A Zn atom (bonded to 4 O at 1.88 to 2.02 Å) in low-density amorphous InGaZnO4 (5.53 g/cm³) (defect-free, quenched sample 4) was studied in LAK on r2SCAN geometries (remark: such values missed their lab check; a learned potential made the glass), where its zinc-67 quadrupolar coupling C_Q equals -19.5 MHz.